{"formula": "Th6GdPb4LiCl36", "sg": "P3, No. 143", "xc": "r2SCAN+rVV10", "atomic volume [Å3/atom]": 30.1}
{"formula": "CaFe4As2O24S4", "sg": "Fddd, No. 70", "xc": "r2SCAN+rVV10", "bulk modulus B [GPa]": 88}
{"formula": "Ti2Hg4Te3S", "sg": "P-3m1, No. 164", "xc": "DFT-r2SCAN", "theoretical density [g/cm3]": 7.69, "formation energy with respect to competing phases [meV per atom]": 72, "cohesive energy E_c [eV atom⁻¹]": 2.65, "density of states at the Fermi level [per eV per atom]": 0.30}
{"formula": "MoSn5AlCd5Ag12Te12Se12", "sg": "C2, No. 5", "xc": "r2SCAN+rVV10", "magnetic moment [μB per atom]": 0.06}
{"formula": "KPt3Ga4", "sg": "P4/mmm", "case": "(001) surface", "xc": "DFT-r2SCAN", "surface energy [J/m²]": 0.57}
{"formula": "Rh4FeMn2Sb", "sg": "Pmmn, No. 59", "xc": "DFT-r2SCAN", "largest site-resolved magnetic moment [Bohr magnetons]": 4.06, "net magnetization [T]": 1.39, "absolute DOS spin polarization at E_F [%]": 6, "min(E_non-FM) − E_FM [meV per magnetic atom]": 18}
{"formula": "1T-cobalt ditelluride", "xc": "r2SCAN+rVV10", "magnetic moment [μB per atom]": 0.00}
{"formula": "CoLu", "sg": "Pm-3m, No. 221", "xc": "DFT-r2SCAN", "largest site-resolved magnetic moment [Bohr magnetons]": 1.30, "net magnetization [T]": 0.00, "absolute DOS spin polarization at E_F [%]": 0.00, "min(E_non-FM) − E_FM [meV per magnetic atom]": -48}
{"formula": "Zr3Sb", "sg": "P4_2/n, No. 86", "case": "(110) surface", "xc": "DFT-r2SCAN", "vacuum work function [eV]": 3.43}
{"formula": "SnScY", "sg": "I4/mmm, No. 139", "xc": "DFT-PBEsol", "modulus of rigidity (G) [GPa]": 39, "Young modulus [GPa]": 99}
{"formula": "Nb9Cr4S16", "sg": "C2, No. 5", "xc": "DFT-HSE06", "calculated energy gap [eV]": 0.28}
{"formula": "tungsten carbide", "sg": "P6_3/mmc, No. 194", "xc": "DFT-r2SCAN", "magnetic moment [μB per atom]": 0.00}
{"formula": "scandium carbodiimide", "sg": "P6_3/mcm, No. 193", "xc": "DFT-r2SCAN", "atomic volume [Å3/atom]": 13.9}
{"formula": "Cu2SrO4", "sg": "I4_1/a, No. 88", "xc": "DFT-r2SCAN", "theoretical density [g/cm3]": 5.52, "formation energy with respect to competing phases [meV per atom]": -90, "cohesive energy E_c [eV atom⁻¹]": 4.46}
{"formula": "ε-cobalt monosilicide", "case": "(100) surface", "xc": "RPBE", "RPBE adsorption energy of C [eV]": 3.02}
{"formula": "CuNdO3", "sg": "Pnma, No. 62", "xc": "DFT-r2SCAN", "modulus of rigidity (G) [GPa]": 55, "Young modulus [GPa]": 141}
{"formula": "ZrHf2SrN4", "sg": "P2/m, No. 10", "case": "(10-1) surface", "xc": "DFT-r2SCAN", "surface energy [J/m²]": 1.11}
{"formula": "Zr2Sc4LuCsN8", "sg": "R-3m, No. 166", "xc": "DFT-r2SCAN", "ΔE_f [eV atom⁻¹]": -1.86}
{"formula": "Ni2V3Si", "sg": "Fd-3m, No. 227", "case": "(311) surface, nonmagnetic calculation", "xc": "DFT-PBEsol", "surface energy [J/m²]": 2.59}
{"formula": "WSnLiNaN4", "sg": "I-4, No. 82", "xc": "r2SCAN+rVV10", "magnetic moment [μB per atom]": 0.00}
{"formula": "ZnDyAsO", "sg": "P4/nmm, No. 129", "xc": "DFT-HSE06", "remark": "4f levels left out", "calculated minimum direct energy gap [eV]": 1.75, "calculated band gap with SOC [eV]": 1.65}
{"formula": "In11Ga12Sn2P23", "sg": "P3m1", "xc": "DFT-HSE06", "atomic volume [Å3/atom]": 23.4}
{"formula": "AlBe3CuO5", "sg": "P6_3mc, No. 186", "case": "(10-10) surface", "xc": "DFT-r2SCAN", "VBM depth below vacuum [eV]": 4.30}
{"formula": "Ga4La3Ca", "sg": "Pmmn, No. 59", "case": "(001) surface, different surface termination", "xc": "DFT-PBEsol", "vacuum work function [eV]": 2.57}
{"formula": "SrSnS2", "sg": "R-3m", "case": "(0001) surface", "xc": "DFT-r2SCAN", "VBM depth below vacuum [eV]": 4.84}
{"formula": "PdTiCl6", "sg": "Fdd2", "xc": "DFT-r2SCAN", "ΔE_f [eV atom⁻¹]": -1.36}
{"formula": "Ta2Zr", "sg": "I4/mmm, No. 139", "xc": "DFT-PBEsol", "modulus of rigidity (G) [GPa]": 49, "Young modulus [GPa]": 132}
{"formula": "In2Ta3C2", "sg": "P6_3/mmc, No. 194", "xc": "DFT-r2SCAN", "atomic volume [Å3/atom]": 15.5}
{"formula": "ZnSnP2", "sg": "Pmc21", "case": "neutral Zn vacancy", "xc": "DFT-r2SCAN", "change in net magnetic moment per vacancy [Bohr magnetons]": 0.00}
{"formula": "ZnCdCu4Ge2O8", "sg": "P1, No. 1", "xc": "DFT-r2SCAN", "theoretical density [g/cm3]": 6.06, "formation energy with respect to competing phases [meV per atom]": 136, "cohesive energy E_c [eV atom⁻¹]": 4.16}
{"formula": "ZrHg2", "sg": "P4/mmm", "case": "(101) surface", "xc": "DFT-r2SCAN", "surface energy [J/m²]": 0.87}
{"formula": "VGaNa4N4", "sg": "P2_12_12, No. 18", "xc": "DFT-r2SCAN", "magnetic moment [μB per atom]": 0.00}